DFT results

Hf2 Zr7 in P-62m, #189 by DFT-PBEsol → E<sub>form</sub> 0.02 eV atom⁻¹
Al1 As3 In5 P3 in P1, #1, Sb<sub>P</sub> (site 3 of 3), substitution level 1/6 by B3PW91 → computed largest spacing between adjacent energy levels near the Fermi level 1.220 eV, computed energy gap between occupied and unoccupied states 1.220 eV
Al2 C4 Hf5 Nb1 in P3m1, #156, neutral Va<sub>Hf</sub> (site 3 of 5), 36 atoms per supercell, pure elements as reference by DFT-PBEsol → E<sub>form</sub> 5.61 eV
Zr6PtPd in Pm-3, neutral Pt vacancy, 32-atom cell by MS0 → density of electronic states g(E) within roughly 0.4 eV on either side of the Fermi level 1.125 states/eV per atom
Cr1 F6 Rb3 in Fm-3m, #225 by PBEsol+SOC → largest atomic spin magnetic moment 2.792 μB, maximum absolute site-resolved orbital moment m<sub>orb</sub> 0.036 μB
Pt1 Sb1 Sr1(11-20) surface in P-6m2, #187, 4.5 Å thick film by DFT-r2SCAN → specific surface energy 0.75 J/m²
MgGd3AlS7 in P63 by PBEsol+SOC (remark: doubtful) → largest atomic spin magnetic moment 6.733 μB, maximum absolute site-resolved orbital moment m<sub>orb</sub> 0.034 μB
C6 Ge1 Si5 Sn2 in Cm, #8, Ga<sub>Si</sub> (site 2 of 5), 10% Ga doping by optB88-vdW → density of electronic states g(E) within roughly 0.4 eV on either side of the Fermi level 0.041 states/eV per atom
Co1 Mo1 Ru4(11-20) surface in P-6m2, #187, 4.0 Å thick film by DFT-PBEsol → density of electronic states g(E) within roughly 0.2 eV on either side of the Fermi level 1.192 states/eV per atom, DOS spin polarization near E<sub>F</sub> -5.00 %, largest atomic spin magnetic moment 1.439 μB
Al1 Pd2 in Pnma, #62 by DFT (LDA) → density of electronic states g(E) within roughly 0.4 eV on either side of the Fermi level 0.356 states/eV per atom
ordered In<sub>0.8</sub>Ga<sub>0.2</sub>P in I-4, #82, Al<sub>In</sub>, 25% Al doping by DFT (LDA) → computed largest spacing between adjacent energy levels near the Fermi level 1.022 eV, computed energy gap between occupied and unoccupied states 1.022 eV [lab value: undoped In0.8Ga0.2P (alloy, F-43m): band gap = 1.54 eV (single crystal, 300 K, direct, absorption)]
Al2 Pt3 Zn1 Zr3 in Amm2, #38 by PET-OMat-S (machine-learned potential) → bulk modulus 147 GPa